First-principles data

Cu2WTe4 (I-42m, tetragonal) by r²SCAN+rVV10 => number of 5p electrons per tellurium atom in filled states 4.3, tellurium 5p band centre (filled states only, valence band top at zero) -2.91 eV
Ba2CaCu2 (P4/mbm, tetragonal) by DFT-r2SCAN => C_abs/V of a small sphere in water (400–700 nm) 35 μm²/μm³, C_abs/V of a small sphere in water (700–1350 nm) 6.6 μm²/μm³